crystal	symmetry	functional	stiffness coefficient c11 [GPa]	stiffness coefficient c12 [GPa]	stiffness coefficient c13 [GPa]	stiffness coefficient c22 [GPa]	stiffness coefficient c23 [GPa]	stiffness coefficient c33 [GPa]
Sc2Ga3Si2	C2/m	r2SCAN	192	50.7	39.0	178	66.1	160